Simulation summary

According to DFT (r2SCAN), CdPo(110) in F-43m (7.1 Å thick layer) has a CBM depth below vacuum of 3.84 eV.
According to optB86b-vdW, Au2GaSb in I-42d has a D(E) averaged from about 0.2 eV below to about 0.2 eV above EF of 0.398 states/eV per atom.
At the BLYP level, MoSi2-type Ti2Pd in I4/mmm (remark: doubtful: it includes the strain energy of another functional's geometry) shows a formation enthalpy of -0.43 eV atom⁻¹.
At the DFT (PBEsol) level, FeCo4(110) in I4/m (4.4 Å thick layer) shows a specific surface energy of 2.92 J/m².
At the r2SCAN+rVV10 level, B4PAs2Sb(11-20) in R3m (8.5 Å thick layer) shows a specific surface energy of 1.56 J/m².
At the DFT (PBEsol) level, La2RhGa(010) in P2_1/m (3.9 Å thick layer) shows a calculated band gap of 0.00 eV.
At the vdW-DF2 level, Sc4IrAu2In in C2/m shows a D(E) averaged from about 0.4 eV below to about 0.4 eV above EF of 0.714 states/eV per atom.
At the hybrid DFT (HSE06) level, a neutral Au vacancy (site 3 of 3) in Mg2Sc2Au3Zn in P-4m2 (32-atom cell, from the pure elements) (remark: doubtful: it includes the strain energy of another functional's geometry) shows a formation energy E_f of 2.12 eV.